formula & symmetry & system & method & result \\
\hline
Ni5Al3 & Cmmm & As substituting for Al (next to 4 Al and 8 Ni), 1 in 12 & r2SCAN & average DOS within approximately ±0.4 eV of the Fermi level 0.485 states/eV per atom \\
rhombohedral SmC3O6H3 & R3m, #160 & neutral O interstitial, periodic cell with 26 atoms & PBEsol & maximum change in position of a host atom 0.828 Å \\